Computed values

melt-quenched amorphous InGaZnO<sub>4</sub> (quench rate 3 K/ps), O atom (bonded to 1 In and 3 Zn; 3.41 Å from the defect) at interstitial H (charge -1; as H on metal; nearest metals Zn at 1.6 Å, Zn at 1.7 Å, Ga at 2.7 Å, In at 2.9 Å and In at 3.3 Å) by DFT-r2SCAN (remark: not checked against measurements; a learned potential made the glass; usually not the lowest form at this charge; without the cell's charged background, about 0.2 eV higher per unit of positive charge; with the core hole its sign may differ) → initial-state O 1s binding energy relative to the average for oxygen in the defect-free film -0.09 eV, O 1s BE shift (initial state only, same atom, defective minus pristine) 0.20 eV
amorphous In-Ga-Zn oxide (In:Ga:Zn = 1:1:2), O atom (bonded to 1 In and 3 Zn; 2.98 Å from the defect) at an O vacancy (charge 0; the missing O was bonded to 2 Ga and 1 Zn; nearest metals Ga at 1.4 Å, Ga at 1.4 Å, Zn at 2.1 Å, In at 3.1 Å and Zn at 3.2 Å) by DFT-r2SCAN (remark: not checked against measurements; a learned potential made the glass; with the core hole its sign may differ) → initial-state O 1s binding energy relative to the average for oxygen in the defect-free film -0.10 eV, O 1s BE shift (initial state only, same atom, defective minus pristine) -0.20 eV